First-principles data

rhombohedral GaLaO3 [R-3c], neutral V_Ga, 30-site supercell, all Δμ = 0 relative to the elemental phases
functional: DFT (PBE)
remark: doubtful: it includes the strain energy of another functional's geometry
E_form: 8.2 eV

CdPbSe2 [P3m1], neutral Cd_Pb (site 2 of 2), 32-site supercell, all Δμ = 0 relative to the elemental phases
functional: PET-MAD-S 1.6 (machine-learned potential)
remark: doubtful: it includes the strain energy of another functional's geometry
E_form: 0.2 eV

Al3InN4 [Cm], neutral V_N (site 1 of 4), 32-site supercell, all Δμ = 0 relative to the elemental phases
functional: DFT (PBE)
remark: doubtful: it includes the strain energy of another functional's geometry
E_form: 2.8 eV

BP [I-4m2], neutral P-on-B antisite, under +1.5% of biaxial strain in the (001) plane, 32-atom cell, B-rich
functional: DFT (LDA)
remark: doubtful: it includes the strain energy of another functional's geometry
E_form: 3.8 eV

W2InNaO8 [P2], neutral V_O (site 4 of 4), 24-site supercell, all Δμ = 0 relative to the elemental phases
functional: DFT (PBE)
remark: doubtful: it includes the strain energy of another functional's geometry
E_form: 4.8 eV

Ge3Si3N8 [Pm], neutral V_Si (site 3 of 3), 28-site supercell, all Δμ = 0 relative to the elemental phases
functional: DFT (PBEsol)
E_form: 11.6 eV

spinel MnSc2Se4, neutral V_Se, 28-site supercell, all Δμ = 0 relative to the elemental phases
functional: DFT (PBE)
E_form: 3.4 eV

Zr3HfCN3 [Pmmm], neutral Hf_Zr (site 1 of 2), 32-site supercell, all Δμ = 0 relative to the elemental phases
functional: DFT (r2SCAN)
E_form: 0.0 eV